DFT results

## Ba3Ag2S4 [C2/m], at 300 K
r²SCAN+rVV10 results
lattice thermal conductivity: 1.0 W/(m K)
isotopically pure lattice thermal conductivity: 1.0 W/(m K)
lattice thermal conductivity in 100 nm grains: 0.84 W/(m K)
lattice thermal diffusivity: 0.67 mm²/s
isochoric heat capacity: 1.52 MJ/(m³ K)
heat capacity weighted anharmonic linewidth percent of frequency: 6.6

## KAuO2 [Pmmm], temp. 300 K
r2SCAN results
lattice thermal conductivity (a): 28 W/(m K)
lattice thermal conductivity (b): 2.1 W/(m K)
lattice thermal conductivity (c): 2.5 W/(m K)